Simulation summary

With DFT (r2SCAN), we obtain for orthorhombic Ta₄Ga₂N (space group No. 55) an absorptive part of the interband relative permittivity at 0.5 eV of 44, an absorptive part of the interband relative permittivity at 0.75 eV of 32, an absorptive part of the interband relative permittivity at 1 eV of 29, an absorptive part of the interband relative permittivity at 1.25 eV of 25, an absorptive part of the interband relative permittivity at 1.5 eV of 23 and an absorptive part of the interband relative permittivity at 2 eV of 21.

With DFT (r2SCAN), we obtain for orthorhombic Rb₅ScO₄ (space group No. 59) an energy separation ΔE to the next valence band of 0.00 eV.

Calculations on monoclinic CaNbAl₁₁ (space group No. 12) with DFT (r2SCAN) yield an electronic density of states at the Fermi level N(E_F) of 0.31 per eV per atom.

Calculations on rhombohedral Rb₄Ce₃BiTe₈ (space group No. 166) with r2SCAN+rVV10 yield a Rb 4p orbital occupancy per atom of 6.0, an occupied Rb 4p band center relative to the valence band maximum of -11.63 eV, a Ce 5d orbital occupancy per atom of 1.8, a Ce 4f orbital occupancy per atom of 1.2, an occupied Ce 4f band center relative to the valence band maximum of -0.16 eV and a Bi 6s orbital occupancy per atom of 2.0.

With r2SCAN+rVV10, we obtain for triclinic C₁₃H₁₄O₄ (space group No. 2) a C45 of 3.0 GPa, a C46 of 1.5 GPa and a C56 of -0.3 GPa.

With DFT (r2SCAN), we obtain for RbMnAtO6 (space group P312) an E_above_hull of 126 meV/atom, a crystal density of 4.98 g/cc and a formation enthalpy with spin-orbit coupling of -1.012 eV/atom.

With DFT (r2SCAN), we obtain for Ruddlesden-Popper barium orthostannate (space group No. 139) a CBM effective mass of 0.41 m₀.

Calculations on PdSbTe4 (space group P2/m) with r2SCAN+rVV10 yield an avg. Bader vol. (Pd) of 18.7 Å^3, an avg. Bader vol. (Sb) of 24.8 Å^3 and an avg. Bader vol. (Te) of 30.7 Å^3.

Calculations on monoclinic RuAsSe (space group No. 4) with hybrid DFT (HSE06) yield a theoretical E_g^dir of 1.91 eV and a theoretical SOC-corrected band gap of 1.65 eV.

Calculations on orthorhombic Pd₅Zn₂As (space group No. 55) with DFT (r2SCAN) yield a cell volume per atom of 14.6 Å³ per atom.

With DFT (r2SCAN), we obtain for orthorhombic Rb₇Au₅O₂ (space group No. 71) an electron density-of-states effective mass of 0.43 m₀, an electron effective density of states (Nc) at 300 K of 7e+18 cm⁻³, a spacing of the two lowest CBs of 1.19 eV, an effective hole mass of 3.6 m₀, a valence band DOS mass of 5.3 m₀ and an effective valence band density of states (300 K) of 3.1e+20 cm⁻³.

Calculations on monoclinic Ni₇Pt₅ (space group No. 12) with r2SCAN+SOC yield a MAE density of 1.15 MJ/m³, a MCA energy of 0.16 meV per magnetic atom, a magnetocrystalline anisotropy field μ₀H_A of 5.0 T, a hardness parameter κ of 2.08, a BH_max limit of 67 kJ/m³ and a μ₀M_spin of 0.58 T.

With DFT (r2SCAN), we obtain for Sc2Zn (space group Pnma) a bandwidth of hyperbolic dispersion of 0.00 eV and an avg. Im ε_inter for λ from 800 to 2500 nm of 39.

Calculations on orthorhombic Sc₂Nb₃Ge₃ (space group No. 38) with DFT (r2SCAN) yield a ΔE_f of -0.70 eV/atom.

Calculations on tetragonal TiTa₂Ir₉ (space group No. 123) with DFT (r2SCAN) yield a cell volume per atom of 14.6 Å³ per atom.

Calculations on tetragonal Sr₂AgZn₄Al₃ (space group No. 115) with DFT (r2SCAN) yield an electric field gradient (EFG) V_zz at strontium nuclei of 1.41 ×10²¹ V/m², an EFG asymmetry parameter η at the Sr site of 0.79, an absolute value of eQV_zz/h at the strontium nucleus of 10.4 MHz, a highest-frequency Sr NQR line of 1.64 MHz, an electric field gradient (EFG) V_zz at silver nuclei of 8.92 ×10²¹ V/m² and an EFG asymmetry parameter η at the Ag site of 0.00.

With hybrid DFT (HSE06), we obtain for SrLaMgTaO6 (space group F-43m) a theoretical bandgap energy of 5.22 eV.

Calculations on tetragonal La₂PdZn₇ (space group No. 115) with DFT (r2SCAN) yield an electronic density of states at the Fermi level N(E_F) of 0.62 per eV per atom.

With DFT (r2SCAN), we obtain for tetragonal IrPtIn₂ (space group No. 123) an absorptive part of the interband relative permittivity at 0.5 eV of 16, an absorptive part of the interband relative permittivity at 0.75 eV of 18, an absorptive part of the interband relative permittivity at 1 eV of 20, an absorptive part of the interband relative permittivity at 1.25 eV of 18, an absorptive part of the interband relative permittivity at 1.5 eV of 15 and an absorptive part of the interband relative permittivity at 2 eV of 13.

With DFT (r2SCAN), we obtain for rhombohedral Y₂Ru₃Zn (space group No. 166) a total magnetic moment per atom of 0.29 μ_B/atom.

Calculations on monoclinic BaCeTcN₄ (space group No. 11) with r2SCAN shifted to the HSE06 gap yield a refractive index n for 589 nm light polarised at 37° to the c axis of 2.48, a refractive index at 589 nm for light polarized along b of 2.67 and a n (λ = 589 nm, E at 21° to a) of 3.06.

Calculations on monoclinic Sr₂CaSnS₄ (space group No. 10) with r2SCAN+rVV10 yield a CBM effective mass of 0.46 m₀.

Calculations on La5InAl4 (space group P4/mmm) with DFT (r2SCAN) yield a ΔE_f of -0.43 eV/atom.

Calculations on tetragonal AgAu₄Zn₅ (space group No. 123) with DFT (r2SCAN) yield an avg. Bader vol. (Ag) of 17.7 Å^3, an avg. Bader vol. (Au) of 20.0 Å^3 and an avg. Bader vol. (Zn) of 11.6 Å^3.

With r2SCAN+rVV10 shifted to the HSE06 gap, we obtain for C12H14N4 (space group P-1) a direct absorption onset at α = 1 μm⁻¹ of 3.36 eV, a theoretical absorption edge offset above E_g of 0.16 eV, a direct absorption onset at α = 10 μm⁻¹ of 3.68 eV, a direct contribution to the absorption coefficient at 589 nm of 0.00 per μm and a theoretical maximum power conversion efficiency of a 0.5 μm thick solar cell from direct absorption of 1.8 %.

Calculations on monoclinic Pd₅Cu₅Au₂ (space group No. 12) with DFT (r2SCAN) yield a theoretical bandgap energy of 0.00 eV.

Calculations on orthorhombic Nb₁₅Mo (space group No. 65) with DFT (r2SCAN) yield an electronic density of states at the Fermi level N(E_F) of 1.30 per eV per atom.

Calculations on PrCu3Fe4O12 (space group Im-3) with r2SCAN+U yield a VB1–VB2 splitting in the spin channel of the VBM of 0.00 eV.

With r2SCAN+rVV10, we obtain for CsRbNpS3 (space group C2/c) a cell volume per atom of 35.4 Å³ per atom.

Calculations on hexagonal Sr₃Al₄Ge₂ (space group No. 189) with DFT (r2SCAN) yield a mean atoms-in-molecules (AIM) charge on Sr of 1.29 e, a mean atoms-in-molecules (AIM) charge on Al of -0.11 e and a mean atoms-in-molecules (AIM) charge on Ge of -1.70 e.

With DFT (r2SCAN), we obtain for Y2Ni5Pt5 (space group Pmmm) a cell volume per atom of 15.8 Å³ per atom.

With r2SCAN+rVV10, we obtain for tetragonal Rb₄Mg₃Br₁₀ (space group No. 139) a mean atoms-in-molecules (AIM) charge on Rb of 0.87 e, a mean atoms-in-molecules (AIM) charge on Mg of 1.72 e and a mean atoms-in-molecules (AIM) charge on Br of -0.86 e.